| Crystal | Space group | Theory | Mean atomic volume [Å³/atom] |
|---|---|---|---|
| monoclinic W₃Se₂S₃Te | Cm | r²SCAN+D3(BJ) | 20.1 |
| tetragonal Ag₄BaSb₂ | P4₂/mnm | MACE-MPA-0 (machine-learned potential) | 25.0 |
| Nb2Mn3Al | P63/mmc | SevenNet-0 (machine-learned potential) | 14.0 |
| monoclinic Ir₄Ta₂ScYSbP₃ | Pm | r2SCAN | 18.7 |
| monoclinic Sn₄Au₂Pd | C2/m | r2SCAN | 23.0 |
| Ni2CuIn | I-4m2 | r2SCAN | 12.9 |
| trigonal VBaAsO₆ | P312 | HSE06 | 13.6 |
| tetragonal ZnTiLa₂As₂O₂ | P4̄m2 | PBEsol | 18.6 |
| monoclinic MoReTiS₃Se₃ | Cm | rVV10 | 20.1 |
| rhombohedral Cu₃Ni | R3̄m | r2SCAN | 11.1 |
| hexagonal SnNiLa₃ | P6₃/mmc | MACE-MPA-0 (machine-learned potential) | 28.2 |
| Cu4Pd2Co8NiPt | I4/mmm | LDA | 11.2 |